Simulation summary

compound, symmetry, method, anisotropy constant K [MJ/m³], magnetic anisotropy ΔE [meV per magnetic atom], experimental value
SrZnMnSe3, "Cmcm, no. 63", r²SCAN with spin–orbit coupling, 0.014, 0.013, -
FeCu8, "I4/mmm, no. 139", r²SCAN with spin–orbit coupling, 0.25, 0.16, -
Mn2RuN, "R3m, no. 160", r²SCAN with spin–orbit coupling, 1.13, 0.16, -
FeNi3, "I4/mmm, no. 139", r²SCAN with spin–orbit coupling, -0.48, -0.032, "FeNi3 (Pm-3m): magnetic anisotropy constant -0.0025 MJ/m³ (slowly cooled, ordered)"